DFT results

crystal  symmetry  system  method  remark  result  measured
LiBaP  P-62m  -  PBE+D3(BJ)  -  C13 29.35 GPa; C33 83.27 GPa; C44 34.57 GPa  -
gallium aluminum phosphide Ga2AlP3  I-4m2  -  r2SCAN+D3(BJ)  -  C13 67.95 GPa; C33 142.8 GPa; C44 69.85 GPa; VRH Poisson's ratio 0.255; empirically predicted hardness H_V 8.261 GPa; longitudinal acoustic velocity (polycrystalline average) 6.859 km/s  -
2H-WS2  P6_3/mmc  -  rVV10  -  C13 12.88 GPa; C33 57.24 GPa; C44 14.32 GPa; VRH Poisson's ratio 0.233  -
Sc2LaS4I  P4/mmm  -  DFT-PBE  -  C13 31.13 GPa; C33 70.75 GPa; C44 6.17 GPa; VRH Poisson's ratio 0.371; longitudinal acoustic velocity (polycrystalline average) 4.682 km/s; S-wave velocity of the polycrystalline material 2.123 km/s  -
tantalum tungsten carbide TaWC  P3m1  cell parameters taken from HfWC  DFT-PBEsol  -  C13 119.4 GPa; C33 356.4 GPa; C44 110.2 GPa; VRH Poisson's ratio 0.235; longitudinal acoustic velocity (polycrystalline average) 5.111 km/s; S-wave velocity of the polycrystalline material 3.007 km/s  -
S  P3_121  -  DFT (LDA)  doubtful: it relaxed to a cell whose proportions differ from the given one's by over 8%  C13 25.00 GPa; C33 142.2 GPa; C44 27.34 GPa; VRH Poisson's ratio 0.272  S (amorphous, glassy): Poisson's ratio 0.379 (273 K)
IrCu  P-6m2  -  DFT-PBE  -  C13 135.2 GPa; C33 348.9 GPa; C44 54.53 GPa; VRH Poisson's ratio 0.333; longitudinal acoustic velocity (polycrystalline average) 4.731 km/s; S-wave velocity of the polycrystalline material 2.366 km/s  -
LiSbSe2  R-3m  -  PBE+D3  -  C13 24.06 GPa; C33 65.30 GPa; C44 25.02 GPa; VRH Poisson's ratio 0.237; longitudinal acoustic velocity (polycrystalline average) 3.936 km/s; S-wave velocity of the polycrystalline material 2.309 km/s  -